Calculated properties

GLLB-SC run on MgGePAs (space group #24) finished: hole mass (harmonic mean over directions) = 0.289 m_e
LDA run on RbCdClBr2 (space group #11) (remark: doubtful) finished: hole mass (harmonic mean over directions) = 2.721 m_e
r2SCAN run on CsOsF6 (space group #166) (remark: doubtful) finished: hole mass (harmonic mean over directions) = 8.638 m_e
PBEsol run on NaScTe2 (space group #166) finished: hole mass (harmonic mean over directions) = 0.257 m_e, shear modulus (Hill average) = 20.97 GPa, Young's modulus (Hill average) = 52.51 GPa, elastic constant C11 = 72.12 GPa, elastic constant C12 = 19.96 GPa